First-principles data

ScTe (P6̄m2) / LDA / electronic density of states near the Fermi level (within about 0.2 eV): 1.329 states/eV per atom / Fermi-surface average of vF: 2.554 10⁵ m/s
Co4Ni5 (I4/mmm) / LDA+SOC / electronic density of states near the Fermi level (within about 0.2 eV): 1.063 states/eV per atom / largest atomic spin magnetic moment: 1.577 Bohr magnetons / magnitude of the largest atomic orbital magnetic moment: 0.066 Bohr magnetons
AlPd₃Zn₂ (Cmmm), constrained to the Cu₃Zn₂Al lattice / vdW-DF-C09 / electronic density of states near the Fermi level (within about 0.2 eV): 0.348 states/eV per atom
Pb2GeSi7 (R3m) / PBEsol / electronic density of states near the Fermi level (within about 0.2 eV): 0.133 states/eV per atom / GH: 35.73 GPa / VRH-averaged elastic modulus E: 90.82 GPa / elastic stiffness constant C11: 113.6 GPa / elastic stiffness constant C12: 46.86 GPa / elastic stiffness constant C13: 34.50 GPa
RuZn₃ (P6₃/mmc) / PBEsol / electronic density of states near the Fermi level (within about 0.2 eV): 0.417 states/eV per atom / GH: 56.31 GPa / VRH-averaged elastic modulus E: 150.9 GPa / elastic stiffness constant C11: 247.5 GPa / elastic stiffness constant C12: 120.4 GPa / elastic stiffness constant C13: 102.3 GPa
Co₃Si (P6₃/mmc), -2.4% [0001] uniaxial strain / HISS / electronic density of states near the Fermi level (within about 0.2 eV): 0.429 states/eV per atom / E(ε) − E(0): 9.633 meV per atom / longitudinal stress in uniaxial tension (+) or compression (−): -13.05 GPa
Cu2AuIn2 (P3m1), on the lattice of Ni2AuIn2 / LDA / electronic density of states near the Fermi level (within about 0.2 eV): 0.246 states/eV per atom
HfPdAgSn (F-43m), on the lattice of HfPdAgAl / PBEsol+SOC / electronic density of states near the Fermi level (within about 0.2 eV): 0.329 states/eV per atom / Fermi-surface average of vF: 6.957 10⁵ m/s